DFT (r2SCAN) run on tetragonal Mn2Co2NiPtAl2 in P-4m2 finished: unsigned quadrupole coupling constant (QCC) of Ni = 0.912 MHz, Ni NQR frequency ν_NQR (highest line) = 0.456 MHz, electric field gradient (EFG) Vzz at aluminum nuclei = 0.52 ×10²¹ V/m², η of the EFG at Al = 0.61, unsigned quadrupole coupling constant (QCC) of Al = 1.84 MHz, Al NQR frequency ν_NQR (highest line) = 0.519 MHz
r2SCAN+rVV10 run on tetragonal LaCeO2Br2 in P4mm finished: unsigned quadrupole coupling constant (QCC) of O = 0.247 MHz, O NQR frequency ν_NQR (highest line) = 0.070 MHz
DFT (r2SCAN) run on orthorhombic Pb2ScInS5 in Cmc2_1 finished: unsigned quadrupole coupling constant (QCC) of In = 184 MHz, In NQR frequency ν_NQR (highest line) = 28.7 MHz
DFT (r2SCAN) run on LaAg3Al in I4mm finished: unsigned quadrupole coupling constant (QCC) of Al = 0.926 MHz, Al NQR frequency ν_NQR (highest line) = 0.278 MHz
DFT (r2SCAN) run on BaTaF7 in P21/c finished: unsigned quadrupole coupling constant (QCC) of Ta = 374 MHz, Ta NQR frequency ν_NQR (highest line) = 79.0 MHz
DFT (r2SCAN) run on tetragonal La2LuSi2 in P4/mbm finished: unsigned quadrupole coupling constant (QCC) of Lu = 1278 MHz, Lu NQR frequency ν_NQR (highest line) = 274 MHz, electric field gradient (EFG) Vzz at silicon nuclei = 2.56 ×10²¹ V/m², η of the EFG at Si = 0.35
DFT (r2SCAN) run on monoclinic ScTi2TaN4 in P2/m finished: unsigned quadrupole coupling constant (QCC) of Ta = 351 MHz, Ta NQR frequency ν_NQR (highest line) = 73.8 MHz
DFT (r2SCAN) run on Y8Pd2Zn in C2/m finished: unsigned quadrupole coupling constant (QCC) of Zn = 3.35 MHz, Zn NQR frequency ν_NQR (highest line) = 0.906 MHz
DFT (r2SCAN) run on KLaTiO4 in P4/nmm finished: unsigned quadrupole coupling constant (QCC) of La = 76.2 MHz, La NQR frequency ν_NQR (highest line) = 16.3 MHz, electric field gradient (EFG) Vzz at titanium nuclei = 1.19 ×10²¹ V/m², η of the EFG at Ti = 0.00, unsigned quadrupole coupling constant (QCC) of Ti = 7.11 MHz, Ti NQR frequency ν_NQR (highest line) = 1.52 MHz
DFT (r2SCAN) run on orthorhombic BiCuOS (bismuth copper oxysulfide) in C222_1 finished: unsigned quadrupole coupling constant (QCC) of S = 8.74 MHz, S NQR frequency ν_NQR (highest line) = 4.69 MHz
r2SCAN+U run on cubic MnGeF6 in Fm-3m finished: unsigned quadrupole coupling constant (QCC) of Ge = 0.033 MHz, Ge NQR frequency ν_NQR (highest line) = 0.005 MHz, electric field gradient (EFG) Vzz at fluorine nuclei = 16.7 ×10²¹ V/m², η of the EFG at F = 0.00
DFT (r2SCAN) run on tetragonal Cu2FeGeS4 in I-42m finished: unsigned quadrupole coupling constant (QCC) of S = 20.5 MHz, S NQR frequency ν_NQR (highest line) = 10.3 MHz
DFT (r2SCAN) run on rhombohedral Sr2Pt6AlB in R-3m finished: unsigned quadrupole coupling constant (QCC) of Al = 15.8 MHz, Al NQR frequency ν_NQR (highest line) = 4.73 MHz, electric field gradient (EFG) Vzz at boron nuclei = -0.19 ×10²¹ V/m², η of the EFG at B = 0.00, unsigned quadrupole coupling constant (QCC) of B = 0.186 MHz, B NQR frequency ν_NQR (highest line) = 0.093 MHz
r2SCAN+U+rVV10 run on trigonal MnScInBr6 in P312 finished: unsigned quadrupole coupling constant (QCC) of Sc = 0.764 MHz, Sc NQR frequency ν_NQR (highest line) = 0.164 MHz, electric field gradient (EFG) Vzz at indium nuclei = -1.12 ×10²¹ V/m², η of the EFG at In = 0.00, unsigned quadrupole coupling constant (QCC) of In = 20.9 MHz, In NQR frequency ν_NQR (highest line) = 3.48 MHz
DFT (r2SCAN) run on Fe2RuZnN in P4/mmm finished: unsigned quadrupole coupling constant (QCC) of N = 0.232 MHz, N NQR frequency ν_NQR (highest line) = 0.174 MHz
DFT (r2SCAN) run on orthorhombic TiNiP in Pnma finished: unsigned quadrupole coupling constant (QCC) of Ni = 7.18 MHz, Ni NQR frequency ν_NQR (highest line) = 3.59 MHz, electric field gradient (EFG) Vzz at phosphorus nuclei = 2.90 ×10²¹ V/m², η of the EFG at P = 0.27
DFT (r2SCAN) run on monoclinic CaTiO3 (calcium titanate) in P2_1/c finished: unsigned quadrupole coupling constant (QCC) of Ti = 40.6 MHz, Ti NQR frequency ν_NQR (highest line) = 8.67 MHz
DFT (r2SCAN) run on tetragonal KAlF4 (potassium tetrafluoroaluminate) in P4/mbm finished: unsigned quadrupole coupling constant (QCC) of Al = 8.19 MHz, Al NQR frequency ν_NQR (highest line) = 2.46 MHz
DFT (r2SCAN) run on CaAu9Bi2 in P63/mmc finished: unsigned quadrupole coupling constant (QCC) of Bi = 47.4 MHz, Bi NQR frequency ν_NQR (highest line) = 7.90 MHz
DFT (r2SCAN) run on monoclinic Bi2CmTiNbO9 in P2_1 finished: unsigned quadrupole coupling constant (QCC) of Nb = 32.3 MHz, Nb NQR frequency ν_NQR (highest line) = 5.12 MHz
DFT (r2SCAN) run on rhombohedral Li2BiIO6 in R-3 finished: unsigned quadrupole coupling constant (QCC) of Bi = 172 MHz, Bi NQR frequency ν_NQR (highest line) = 28.7 MHz, electric field gradient (EFG) Vzz at iodine nuclei = 0.24 ×10²¹ V/m², η of the EFG at I = 0.00, unsigned quadrupole coupling constant (QCC) of I = 3.94 MHz, I NQR frequency ν_NQR (highest line) = 1.18 MHz
r2SCAN+U+rVV10 run on monoclinic MnVBr4 in P2/m finished: unsigned quadrupole coupling constant (QCC) of V = 0.151 MHz, V NQR frequency ν_NQR (highest line) = 0.031 MHz
DFT (r2SCAN) run on tetragonal Cr2NiRu in P4/mmm finished: unsigned quadrupole coupling constant (QCC) of Ni = 2.68 MHz, Ni NQR frequency ν_NQR (highest line) = 1.34 MHz, electric field gradient (EFG) Vzz at ruthenium nuclei = 2.32 ×10²¹ V/m², η of the EFG at Ru = 0.00, unsigned quadrupole coupling constant (QCC) of Ru = 25.9 MHz, Ru NQR frequency ν_NQR (highest line) = 7.76 MHz
DFT (r2SCAN) run on tetragonal Sc2Mg2CuAu2Zn in P-4m2 finished: unsigned quadrupole coupling constant (QCC) of Mg = 0.448 MHz, Mg NQR frequency ν_NQR (highest line) = 0.123 MHz, electric field gradient (EFG) Vzz at copper nuclei = 0.15 ×10²¹ V/m², η of the EFG at Cu = 0.00, unsigned quadrupole coupling constant (QCC) of Cu = 0.773 MHz, Cu NQR frequency ν_NQR (highest line) = 0.387 MHz